r2SCAN run on Mo3Al (Pm-3n), Au diffusion by exchange with a vacancy, on Mo's site, paired with a vacancy of Mo (remark: this method missed its lab check; an upper bound) finished: activation energy of diffusion at a fixed vacancy concentration = 2.27 eV
RPBE on r²SCAN geometries run on OsAl (Pm-3m), Co diffusion by exchange with a vacancy, on Al's site, paired with a vacancy of Al (remark: the same calculation in r2SCAN missed its lab check; an upper bound) finished: activation energy of diffusion at a fixed vacancy concentration = 3.45 eV
PBEsol on r²SCAN geometries run on TaSi2 (P6222), Sn diffusion by exchange with a vacancy, on Si's site, paired with a vacancy of Si (remark: the same calculation in r2SCAN missed its lab check) finished: activation energy of diffusion at a fixed vacancy concentration = 0.59 eV
optB86b-vdW on r²SCAN geometries run on RhAl (Pm-3m), Nb diffusion by exchange with a vacancy, on Al's site, paired with a vacancy of Al (remark: the same calculation in r2SCAN missed its lab check) finished: activation energy of diffusion at a fixed vacancy concentration = 2.72 eV
RPBE on r²SCAN geometries run on Ni2Al3 (P-3m1), Pd migration by the vacancy mechanism, on Al's site, paired with a vacancy of Al (remark: the same calculation in r2SCAN missed its lab check) finished: activation energy of diffusion at a fixed vacancy concentration = 0.79 eV
optB86b-vdW on r²SCAN geometries run on TaN (P-6m2), Ir diffusion by exchange with a vacancy, on Ta's site, paired with a vacancy of Ta (remark: the same calculation in r2SCAN missed its lab check; may not be converged with the cell's size) finished: activation energy of diffusion at a fixed vacancy concentration = 2.33 eV